Simulation summary

crystal & symmetry & theory & result \\
\hline
K₃Bi₃Ti₄V₂O₁₈ & P2, No. 3 & r2SCAN meta-GGA & bulk modulus 67 GPa \\
La₃Pd₇Au₂ & P4/mmm, No. 123 & r2SCAN+rVV10 & volume 18.8 Å³/atom \\